Computed values

At the DD-r2SCAN level, a Mg-on-Hf substitution (Mg_Hf) in monoclinic hafnia (space group P2_1/c, No. 14) (total magnetic moment 1 μB for q = +1 and 0 μB for q = 0) (remark: the same atoms are lower as another defect) shows a donor level (0/+) above Ev of 1.12 eV and a donor level (0/+) below Ec of 5.46 eV.

At the DD-r2SCAN level, a Ni-on-B substitution (Ni_B) in boron nitride (space group F-43m, No. 216) (charge-state-specific ground-state geometry) (remark: not checked against measurements) shows a donor level (0/+) above Ev of 0.36 eV, a ∂(ε(+1/0) − E_VBM)/∂P of 3 meV/GPa and a ∂(E_CBM − ε(+1/0))/∂P of 1 meV/GPa.

According to DD-RSH-CAM, Si on Se's site in As2Se3 (space group C2/m) (on the 4i site with 3 As neighbours at a mean 2.64 Å) (remark: this method missed its lab check) has a transition level (2-/0) above Ev of 0.42 eV and a transition level (2-/0) below Ec of 0.52 eV.

According to r2SCAN+rVV10 with HSE06 band edges, a Ce-on-Mo substitution (Ce_Mo) in 2H-molybdenum disulphide (space group P6_3/mmc, No. 194) (remark: not converged with the cell's size; less sure for a partly filled d or f shell; a lower state may be missing; not checked against measurements) has an acceptor level (-/0) above Ev of 0.36 eV and an acceptor level (-/0) below Ec of 1.12 eV.

At the G0W0 from r2SCAN + r2SCAN relaxation energies level, B on O's site in rhombohedral YOF (space group R-3m) (remark: an unsure finite-size correction; the host's gap may be too narrow; not converged with the cell's size; not checked against measurements) shows a triple acceptor level (3-/2-) above Ev of 6.30 eV.

At the DD-RSH-CAM level, interstitial Cl (Cl_i) in 2H-aluminum nitride (remark: a lower state may be missing; not converged with the cell's size; this method missed its lab check) shows a transition level (-/+) above Ev of 3.70 eV and a transition level (-/+) below Ec of 2.69 eV.

At the HSE06 level, the S_W defect in freestanding single-layer 2H-WS2 at −2% biaxial strain (remark: an unsure charge correction; such values missed their lab check) shows a double acceptor level (2-/-) above Ev of 2.74 eV, a double acceptor level (2-/-) below Ec of -0.19 eV and an ε(-1/-2) − E_vac of -3.30 eV.

According to r2SCAN, substitutional S (S_Si) in diamond cubic silicon (space group Fd-3m, No. 227) (charge-state-specific ground-state geometry) has a donor level (0/+) above Ev of 0.57 eV, a ∂(ε(+1/0) − E_VBM)/∂P of -8 meV/GPa and a ∂(E_CBM − ε(+1/0))/∂P of -10 meV/GPa. Experiment gives Si (Fd-3m) a defect level below the conduction band of 0.109 eV (for S, donor, neutral S, optical).

According to r2SCAN, a P-on-C substitution next to a C-site vacancy (P_C–V_C) in 4H-silicon carbide (space group P6_3mc, No. 186) (charge-state-specific ground-state geometry) (remark: its two charges lie on unlike sites or axes; not checked against measurements) has a transition level (-/+) above Ev of 1.86 eV, a ∂(ε(+1/-1) − E_VBM)/∂P of 4 meV/GPa and a ∂(E_CBM − ε(+1/-1))/∂P of -2 meV/GPa.

According to HSE06, N_O in amorphous In-Ga oxide (In:Ga = 1:5) (site: O, original bonds: O–Ga 1.83 Å, O–Ga 1.95 Å, O–Ga 1.95 Å) (remark: a learned potential made the glass; not checked against measurements, and a related check on crystals missed; one site in one model) has a transition level (-/+) above Ev of 2.37 eV.

At the G0W0 from r2SCAN + r2SCAN relaxation energies level, interstitial Cu in α-AlF3 (space group R-3c) (remark: a lower state may be missing; less sure for a partly filled d or f shell; the host's gap may be too narrow; not converged with the cell's size; not checked against measurements) shows a donor level (0/+) above Ev of 11.28 eV and an acceptor level (-/0) above Ev of 11.28 eV.

According to DD-r2SCAN, a hafnium–oxygen divacancy (V_Hf–V_O) in zircon-type hafnium silicate (charge-state-specific ground-state geometry) (remark: not checked against measurements) has a triple acceptor level (3-/2-) above Ev of 5.42 eV, a ∂(ε(-2/-3) − E_VBM)/∂P of -5 meV/GPa and a ∂(E_CBM − ε(-2/-3))/∂P of 29 meV/GPa.

At the r2SCAN+rVV10 + SOC level, Hf substituting for Mo adjacent to V_Se in free-standing monolayer 2H-MoSe2 (remark: such values missed their lab check) shows a donor level (0/+) above Ev of -0.27 eV, a donor level (0/+) below Ec of 1.73 eV, an ε(+1/0) − E_vac of -5.75 eV, an acceptor level (-/0) above Ev of 0.52 eV, an acceptor level (-/0) below Ec of 0.95 eV and an ε(0/-1) − E_vac of -4.96 eV.

At the HSE06 level, a Ca-on-Ga substitution (Ca_Ga) in monoclinic gallium(III) oxide (Wyckoff position 4i, 6-fold coordinated by O, average bond length 2.00 Å) (remark: a lower state may be missing; the carriers may be the host's own; a charge may not be stable; the host's gap may be too narrow; not checked against measurements) shows a donor level (0/+) above Ev of 0.34 eV and a donor level (0/+) below Ec of 3.89 eV.

According to HSE06, an Ag-on-Si substitution (Ag_Si) in zinc-blende SiGe (ordered alloy, lowest-energy configuration for each charge state) (remark: the spin is unsure; not checked against measurements) has a donor level (0/+) above Ev of 0.20 eV, a ∂(ε(+1/0) − E_VBM)/∂P of -2 meV/GPa and a ∂(E_CBM − ε(+1/0))/∂P of -15 meV/GPa.

At the r2SCAN with HSE06 band edges level, an As-on-F substitution (As_F) in calcium fluoride (space group Fm-3m, No. 225) (remark: the host's gap may be too narrow) shows a double acceptor level (2-/-) above Ev of 6.93 eV and a double acceptor level (2-/-) below Ec of 2.51 eV.

According to dielectric-dependent range-separated hybrid r2SCAN, Ta-for-W substitution in a suspended 2H Janus WSSe monolayer (remark: depends on the cell's size; a charge is only barely stable; such values missed their lab check) has a donor level (0/+) above Ev of 0.10 eV, a donor level (0/+) below Ec of 2.67 eV and an ε(+1/0) − E_vac of -6.02 eV.

According to G0W0 from r2SCAN + r2SCAN relaxation energies, interstitial As (As_i) in boron carbide (space group Cm, No. 8) (remark: a lower state may be missing; a charge may not be stable; an unsure finite-size correction; the host's gap may be too narrow; the guest may have taken a host atom's site; not converged with the cell's size; not checked against measurements) has a triple donor level (2+/3+) above Ev of 0.24 eV.

At the HSE06 level, a Li-on-Zn substitution next to a N-on-O substitution (Li_Zn–N_O) in IGZO (space group P2/m, No. 10) (chemically ordered cations, lowest-energy relaxed structure in each charge state) (remark: the pair may not be bound; not checked against measurements) shows a double acceptor level (2-/-) above Ev of 2.90 eV, a ∂(ε(-1/-2) − E_VBM)/∂P of -7 meV/GPa and a ∂(E_CBM − ε(-1/-2))/∂P of 30 meV/GPa.

According to r2SCAN, a vacancy of O in Si2N2O (space group Cmc21) (net spin 1 μB at charge -1 and 0 μB at charge -2) (remark: this method missed its lab check) has a double acceptor level (2-/-) above Ev of 5.58 eV and a double acceptor level (2-/-) below Ec of 0.05 eV.

At the r2SCAN with HSE06 band edges level, interstitial H (H_i) in wurtzite gallium nitride (remark: the host's gap may be too narrow) shows a transition level (-/+) above Ev of 2.75 eV and a transition level (-/+) below Ec of 0.46 eV.

According to r2SCAN, a Mg-on-Si substitution next to an O-on-N substitution (Mg_Si–O_N) in beta-silicon nitride (charge-state-specific ground-state geometry) (remark: one charge would lose its carrier to a band; not checked against measurements) has a donor level (0/+) above Ev of -0.16 eV, a ∂(ε(+1/0) − E_VBM)/∂P of -1 meV/GPa and a ∂(E_CBM − ε(+1/0))/∂P of 15 meV/GPa.

According to r2SCAN, interstitial Ru in alpha-Al2O3 (space group R-3c) (net spin 2 μB at charge +4 and 1 μB at charge +3) (remark: the same atoms are lower as another defect; it has rearranged away from the named sites; an unsure charge correction; this method missed its lab check) has a transition level (3+/4+) above Ev of 0.46 eV and a transition level (3+/4+) below Ec of 6.69 eV.

According to G0W0 from r2SCAN + r2SCAN relaxation energies, interstitial Ru (Ru_i) in monoclinic zirconium dioxide (remark: a lower state may be missing; less sure for a partly filled d or f shell; the host's gap may be too narrow; not converged with the cell's size; not checked against measurements) has a double donor level (+/2+) above Ev of 2.77 eV, a donor level (0/+) above Ev of 3.68 eV and a transition level (2-/0) above Ev of 4.61 eV.

According to HSE06, a Zr-on-La substitution (Zr_La) in hexagonal lanthana (charge-state-specific ground-state geometry) (remark: not checked against measurements) has a transition level (-/+) above Ev of 4.80 eV, a ∂(ε(+1/-1) − E_VBM)/∂P of 24 meV/GPa and a ∂(E_CBM − ε(+1/-1))/∂P of -19 meV/GPa.

At the r2SCAN+rVV10 + SOC level, an adatom of W on free-standing monolayer 2H-WSe2 (remark: the same atoms are lower as another defect; such values missed their lab check) shows a double donor level (+/2+) above Ev of -0.78 eV, a double donor level (+/2+) below Ec of 2.19 eV, an ε(+2/+1) − E_vac of -5.87 eV, a donor level (0/+) above Ev of 0.11 eV, a donor level (0/+) below Ec of 1.30 eV and an ε(+1/0) − E_vac of -4.98 eV.

According to HSE06, a Ba-on-Ti substitution (Ba_Ti) in anatase (titanium dioxide) (remark: the host's gap is unsure) has a transition level (2-/0) above Ev of 2.13 eV and a transition level (2-/0) below Ec of 1.55 eV.

At the r2SCAN level, Si on Y's site in cubic Y2O3 (space group Ia-3) (in its lowest form at each charge) (remark: not checked against measurements) shows a double donor level (+/2+) above Ev of 0.03 eV, a ∂(ε(+2/+1) − E_VBM)/∂P of -13 meV/GPa and a ∂(E_CBM − ε(+2/+1))/∂P of 41 meV/GPa.

At the dielectric-dependent range-separated hybrid r2SCAN level, substitutional Si on the Mo site in freestanding 2H-MoTe2 monolayer (remark: the defect holds the carrier little better than the perfect sheet does; a charge is only barely stable; such values missed their lab check) shows a double acceptor level (2-/-) above Ev of 1.77 eV, a double acceptor level (2-/-) below Ec of 0.13 eV and an ε(-1/-2) − E_vac of -3.63 eV.

According to HSE06, a Fe-on-Ta substitution (Fe_Ta) in orthorhombic tantalum(V) nitride (Wyckoff position 4c, coordinated by 6 N at an average distance of 2.08 Å) (remark: less sure for a partly filled d or f shell; this method missed its lab check) has a transition level (3+/4+) above Ev of 0.62 eV and a transition level (3+/4+) below Ec of 1.65 eV.

According to r2SCAN+rVV10 + SOC, a vacancy on an outer site of N in free-standing monolayer WSi2N4 (remark: such values missed their lab check) has a donor level (0/+) above Ev of 0.02 eV, a donor level (0/+) below Ec of 2.20 eV, an ε(+1/0) − E_vac of -5.19 eV, an acceptor level (-/0) above Ev of 1.11 eV, an acceptor level (-/0) below Ec of 1.12 eV and an ε(0/-1) − E_vac of -4.11 eV.

At the r2SCAN level, Re on C's site in C (space group Fd-3m) (in its lowest form at each charge) shows a donor level (0/+) above Ev of 1.12 eV, a ∂(ε(+1/0) − E_VBM)/∂P of 0 meV/GPa and a ∂(E_CBM − ε(+1/0))/∂P of 5 meV/GPa.